Computed values

## Y<sub>6</sub>Si<sub>2</sub>PTe<sub>3</sub> (#12), neutral C<sub>i</sub> defect, relative to the pure elements, supercell of 36 atoms
vdW-DF3-opt1 results
remark: doubtful: it includes the strain energy of another functional's geometry
formation energy E<sub>f</sub>: 2.04 eV